## C2H2(a) → CHC(a) + H(a) on Ti5Si3(0001)-Si/Ti
r2SCAN+rVV10//rev-vdW-DF2 results
remark: not checked against measurements; run without spin, with rev-vdW-DF2's change with spin added; the program warned about an electronic state
reaction energy with each species adsorbed separately: -0.68 eV

## bare α-Al2O3(0001), etch step *Al + *OH + HF(g) → *Al-F + H2O(g) (HF turning OH into H2O; once the site has reacted with 1 HF), 1.37 nm² cell
HSE06-D3(BJ)//r2SCAN+rVV10 results
remark: not checked against measurements; a surface atom is also pulled from its site
energy change of reaction, separated reactants to products after desorption: 1.73 eV
energy change from the separated reactants to the products as adsorbed, desorption not included: 0.46 eV

## cyclo[C(CH2CH3)CH2CH2CH2CH2CH]_ads → cyclo[C(CH2CH3)CH2CH2CH2CHCH]_ads + H_ads at the ruthenium (10-15) surface
RPBE//rev-vdW-DF2 results
remark: not checked against measurements
reaction energy with each species adsorbed separately: -0.57 eV

## reaction cyclo[C(CH2CH3)CH2CH2CHCH]* → EtCpH* + H* on Ir(111), EtCpH: 1-ethylcyclopentadiene
r2SCAN+rVV10//rev-vdW-DF2 results
remark: not checked against measurements
reaction energy with each species adsorbed separately: -0.57 eV

## surface reaction CH3CHCH2_ads → CH2CHCH2_ads + H_ads on single-crystal Mo(321)
optB88-vdW//rev-vdW-DF2 results
remark: not checked against measurements
reaction energy with each species adsorbed separately: -0.83 eV

## bare copper(111), reaction HfCp(NMe2)3 → C11H22HfN3* + H* (by C-H scission; HfCp(NMe2)3 = (cyclopentadienyl)tris(dimethylamido)hafnium) at a full inhibitor layer of hexafluoroacetylacetone (enol) (bound by Hhfac → C5HO2F6* + ½ H2; 2.7 per nm²), less one molecule per cell,, 1.48 nm² cell
rev-vdW-DF2//r2SCAN+rVV10 results
remark: not checked against measurements; a product has no bond to the surface, and might desorb; the inhibitors move aside, over an unknown barrier
E(adsorbed products) − E(separated reactants): -0.77 eV

## disordered RuO2 layer on Ru(0001), with 3.8 OH per nm² (a model of ruthenium's native oxide), reaction O-H* + Hf(NMe2)4 → O-Hf(NMe2)3* + HNMe2 (Hf(NMe2)4 = tetrakis(dimethylamido)hafnium) at a full inhibitor layer of (dimethylamino)trimethylsilane (bound by SiMe3(NMe2) + H* → SiC3H9* + C2H7N; 2.5 per nm²), 1.57 nm² cell
r2SCAN+rVV10 results
remark: not checked against measurements; a surface atom is drawn up, over an unknown barrier; one patch of a glass that a learned potential made; the separated products may be too high
ΔEr for non-interacting reactants going to non-interacting products: -0.05 eV

## BHN(C(CH3)(NCH3))(CH3)* → Me-amd* + BH* on the Ni(111) surface, Me-amd: N,N'-dimethylacetamidinate
r2SCAN+rVV10//rev-vdW-DF2 results
remark: not checked against measurements
reaction energy with each species adsorbed separately: 0.42 eV

## AlN(10-10), with one OH on each top Al and one H on each top N, etch step *Al + *OH + HBr(g) → *Al-Br + H2O(g) (HBr turning OH into H2O), 0.93 nm² cell
RPBE//r2SCAN+rVV10 results
remark: not checked against measurements; the surface is metastable, as it has a lower form
ΣE(isolated products) − ΣE(isolated reactants): -0.05 eV
energy of reaction from infinitely separated reactants to surface-bound products prior to desorption: -0.14 eV
desorption energy of the gas-phase product: 0.09 eV

## the reaction BH3* → BH2* + H* on Rh(111) precovered with 7.0 Cl per nm², 1.01 nm² cell
rev-vdW-DF2 results
remark: not checked against measurements
reaction energy with each species adsorbed separately: -0.32 eV

## Cu2O(100) with 5.6 bridging OH per nm² (a model of copper's native oxide), reaction O-H* + hexyne → O-(hexyne·H)* (hexyne = 3-hexyne), 1.43 nm² cell
rev-vdW-DF2//r2SCAN+rVV10 results
remark: not checked against measurements
E(adsorbed products) − E(separated reactants): -1.33 eV

## Langmuir–Hinshelwood reaction between Al(CH3CH(CH2)CH3)2* and TiF4* giving Al(CH3CH(CH2)CH3)2F* and TiF3* on an Al-terminated γ-TiAl(110) slab
rev-vdW-DF2 results
remark: this method puts whole depositions too far uphill
reaction energy with each species adsorbed separately: 0.45 eV